First-principles data

We ran DFT-r2SCAN on ordered Ba$_{0.5}$Ca$_{0.5}$CO$_{3}$ (P$\bar{1}$) and found that its heat of formation is -2.43 eV/atom.

We ran r2SCAN+rVV10 on CuGaO$_{3}$ (R$\bar{3}$) and found that its heat of formation is -1.34 eV/atom.

We ran r2SCAN+U on Cr2O3 (Fddd) and found that its maximum on-site magnetic moment is 2.41 μB, its net magnetization is 0.00 T and its energy gain of the FM state over the most stable alternative spin configuration is -62 meV per magnetic atom. Experimentally, Cr2O3 (corundum, R-3c) has an ordered moment of 2.76 μB (for Cr, extrapolated to 0 K).

We ran DFT-r2SCAN on strontium metatantalate (P6$_{3}$/mcm) and found that its signed distance to the hull of all other phases (positive above) is 40 meV atom⁻¹.

When BaCu$_{2}$GaS$_{4}$ (Ama2) is calculated with DFT-PBE, the net magnetization is 0.00 μ_B/atom.

When Pb$_{2}$Zn$_{3}$F$_{12}$ (R$\bar{3}$) is calculated with r2SCAN+rVV10, the ρ$_{calc}$ is 5.73 g/cm³ and the E$_{coh}$ is 3.68 eV/atom.

We ran DFT-r2SCAN on HgSe (R-3) and found that its net magnetization is 0.00 μ_B/atom.

When Zr$_{3}$B$_{4}$ (Immm) is calculated with DFT-r2SCAN, the heat of formation is -0.87 eV/atom.

When Y$_{4}$As$_{2}$Te$_{3}$ (R$\bar{3}$m) is calculated with r2SCAN+rVV10, the net magnetization is 0.00 μ_B/atom.

We ran r2SCAN+rVV10 on bismuth selenochloride (Pnma) and found that its ρ$_{calc}$ is 6.74 g/cm³, its signed distance to the hull of all other phases (positive above) is -34 meV atom⁻¹ and its E$_{coh}$ is 3.01 eV/atom.

We ran r2SCANh on Be$_{3}$B$_{14}$ (R3m) and found that its ρ$_{calc}$ is 2.47 g/cm³.

We ran r2SCAN+rVV10 on AgV$_{3}$Se$_{6}$ (P$\bar{3}$1m) and found that its maximum on-site magnetic moment is 1.64 μB, its net magnetization is 0.23 T, its absolute spin polarisation at the Fermi level is 86 % and its energy gain of the FM state over the most stable alternative spin configuration is 5 meV per magnetic atom.

We ran r2SCAN+rVV10 on CsSi$_{2}$O$_{3}$N (Imma) and found that its theoretical hydrostatic band-gap deformation potential (∂E$_{g}$/∂ ln V) is -7.64 eV, its pressure coefficient of the energy gap (dE_g/dp) is 147.3 meV per GPa and its theoretical direct-gap volume deformation potential a$_{V}$ is -7.64 eV.

When PH4Cl (F-43m) is calculated with vdW-DF2, the V/N is 16.6 Å³ per atom.

We ran DFT-r2SCAN on Na4Si5N8 (Pba2) and found that its net magnetization is 0.00 μ_B/atom.

When CsPaF$_{6}$ (R$\bar{3}$) is calculated with DFT-PBEsol, the V/N is 19.9 Å³ per atom.